crystal & space group & case & functional & remark & highest phonon wavenumber at q = 0 (without LO–TO splitting) [cm-1] \\
\hline
ordered HgS0.125Se0.875 & P3m1 & - & SevenNet-0 (machine-learned potential) & without LO-TO splitting & 220 \\
TaV2W2Si10 & I4/mmm & - & MACE-MPA-0 (machine-learned potential) & without LO-TO splitting & 407 \\
HgZn3Se3Te & R3m & - & DFT (PBEsol) & without LO-TO splitting & 231 \\
LiTiRhSn & F-43m & - & DFT (PBEsol) & without LO-TO splitting & 413 \\
NaC9H7O7 & P-1 & uniaxial [001] strain of -1.5%, laterally clamped & r2SCAN+D3(BJ) & without LO-TO splitting & 3585 \\
Na2LiMnH6 & P-3m1 & - & DFT-LDA & without LO-TO splitting & 1691 \\
BaSnScNbO6 & R3m & - & SevenNet-0 (machine-learned potential) & without LO-TO splitting & 746 \\
SrAsF & Cmcm & - & DFT (PBEsol) & without LO-TO splitting & 290 \\
TiMo5Al2 & P-4m2 & - & DFT (PBEsol) & without LO-TO splitting & 347 \\
CsScMgF6 & P312 & - & SevenNet-0 (machine-learned potential) & without LO-TO splitting & 472 \\
ReNi7 & Fm-3m & - & DFT (PBEsol) & without LO-TO splitting & 295 \\
RuPt8 & I4/mmm & - & MACE-MPA-0 (machine-learned potential) & without LO-TO splitting & 165 \\
SnSe & - & sheet, +3% biaxial strain in its plane & SevenNet-0 (machine-learned potential) & without LO-TO splitting & 161 \\
NiCo6Pt & P-6m2 & - & DFT-LDA & without LO-TO splitting & 297 \\
ZrV2Te4 & Cm & - & MACE-MPA-0 (machine-learned potential) & without LO-TO splitting & 202 \\
CuAu-ordered GaP0.5As0.5 & - & biaxial ε_∥ = +1%, (001) plane & DFT (PBEsol) & without LO-TO splitting & 339 \\
C6H4BCl3N2Se & C2/m & at 1.5 GPa & rVV10 & without LO-TO splitting & 3175 \\
Mg2NiGaO6 & R3 & - & SevenNet-l3i5 (machine-learned potential) & without LO-TO splitting & 605 \\
C3H20Cl2N2O5Pt & P-1 & under 2 GPa pressure & r2SCAN+D3(BJ) & without LO-TO splitting & 3778 \\
Sb2B3N5 & I-4m2 & - & DFT (PBEsol) & without LO-TO splitting & 1012 \\
TaCo4Au & F-43m & - & DFT (r2SCAN) & doubtful; without LO-TO splitting & 330 \\
PbGeSi4N8 & Pm & - & MACE-MPA-0 (machine-learned potential) & without LO-TO splitting & 911 \\
Ca4Au4AlCd & Pmmm & - & PET-OMat-S (machine-learned potential) & without LO-TO splitting & 217 \\
UCo2 & Fd-3m & - & MACE-MPA-0 (machine-learned potential) & without LO-TO splitting & 302 \\